Simulation summary

vdW-DF run on orthorhombic La2Ni3 (No. 64), (110) surface plane, 6.6 Å thick layer finished: WF = 2.47 eV
DFT (r2SCAN) run on tetragonal IrRhCoAl3 (No. 99), (110) surface plane, 4.2 Å thick layer finished: net magnetic moment μ = 0.23 μB per atom
MACE-MPA-0 (machine-learned potential) run on orthorhombic La2Y2PtCu3 (No. 25) finished: shear sound speed (polycrystalline) = 1.627 km s⁻¹, Debye characteristic temperature from elastic data = 189.7 K
DFT (r2SCAN) run on gallium-III (No. 139), (110) surface plane, 10.0 Å thick layer finished: mean nearest-neighbour (NN) spacing = 2.829 Å, film thickness measured between the outermost atomic centers = 8.068 Å, minimum interatomic distance = 2.820 Å